compound & symmetry & case & theory & remark & result \\
\hline
Cr4CuGaS8 & F-43m & neutral Cr(i), 28-atom cell & DFT (r2SCAN) & not the ground state & largest displacement of a host atom 0.320 Å \\
NaLiO2 & P63/mmc & (11-20) surface, 6.6 Å film & DFT-PBEsol & - & ionization potential 3.61 eV \\
PPt3Se4Y8 & R-3m & neutral Pt(i), 32-atom cell & HISS & - & N(E) within ~0.4 eV of EF 0.462 states/eV per atom \\
fluorite-type PtSn2 & Fm-3m & Pb substituting for Sn, 1 in 16 & OFR2 & doubtful: it includes the strain energy of another functional's geometry & energy of substitution 0.36 eV \\
HfS3Se3TiZr & Cm & - & rev-vdW-DF2 & - & volume per atom 22.5 Å³/atom \\
CaO3Zr & R-3 & - & hybrid DFT (HSE06) & - & calculated bandgap 6.56 eV \\
Cr2MnV & I4/mmm & - & r2SCAN-L & doubtful: it includes the strain energy of another functional's geometry & formation energy -0.05 eV per atom \\
Co6Mn5Si(001) surface & Immm & 5.9 Å film & DFT (r2SCAN) & - & calculated bandgap 0.00 eV \\
SrMgAgAl2 & Imm2 & - & DFT (r2SCAN) & - & unit cell dimension a 4.423 Å; unit cell dimension b 4.557 Å; length of lattice vector c 11.60 Å; theoretical density 3.890 g/cc; average nearest-neighbor distance ⟨dNN⟩ 2.822 Å; smallest interatomic separation 2.617 Å \\
GdAu2Si2 & I4/mmm & (100) surface, 8.5 Å film & DFT (r2SCAN) & - & electron work function 4.43 eV \\
CoNi10Pd & Imm2 & neutral Pd(Ni) (site 2 of 7), 36-atom cell, from the pure elements & DFT-PBEsol & - & formation energy E_f 0.19 eV \\
MgO6V2Zn & Amm2 & - & DFT (r2SCAN) & doubtful & average electron effective mass 2.14 m₀ \\
MoPdSe6Zr & Cm & neutral V(Se) (site 1 of 6), 27-atom cell, from the pure elements & PET-MAD-S 1.6 (machine-learned potential) & doubtful: it includes the strain energy of another functional's geometry & formation energy E_f 0.87 eV \\
AuRbTe3U(110) surface & Cmcm & 8.3 Å film & DFT-PBEsol & - & N(E) within ~0.2 eV of EF 1.039 states/eV per atom; near-EF spin polarization 99.99 %; largest on-site spin moment 2.019 μB \\
PtRh4Ti5(110) surface & P4/mmm & 4.1 Å film & DFT-PBEsol & - & electron work function 4.24 eV \\
SrPdTe & I41md & - & hybrid DFT (HSE06) & - & calculated bandgap 0.63 eV \\
CdSe & Fm-3m & Hf(Cd), 6.25% Hf & DFT-PBEsol & - & N(E) within ~0.4 eV of EF 0.141 states/eV per atom \\
C2Ge5Si6Sn & R3m & Ga(Si) (site 5 of 6), 1 in 18 & DFT-PBEsol & - & N(E) within ~0.4 eV of EF 0.114 states/eV per atom \\
FrTl2Cl3 & I4/mmm & (100) surface, 7.0 Å film & N12-SX & - & calculated bandgap 3.74 eV \\
Al3GaPSb3 & R3m & - & hybrid DFT (HSE06) & doubtful: it includes the strain energy of another functional's geometry & formation energy -0.29 eV per atom \\
Ru2As3P & Pm & Co substituting for Ru (next to 5 As and 1 P), 1 in 8 & HISS & - & calculated widest band gap in the vicinity of the Fermi level 1.033 eV; calculated occupied-unoccupied gap 1.033 eV; M_tot per cell 1 μB; largest on-site spin moment 1.301 μB \\
Ni2PdSn4 & C2/m & - & SG4 & - & N(E) within ~0.2 eV of EF 0.384 states/eV per atom \\
ordered Sn0.25Si0.25Ge0.5(10-10) surface & P-3m1 & 3.6 Å film, hydrogen-capped & DFT-PBEsol & - & ionization potential 4.76 eV \\
Sr2PdCu4Sb3 & P-4m2 & - & DFT (r2SCAN) & - & N(E) within ~0.4 eV of EF 0.277 states/eV per atom \\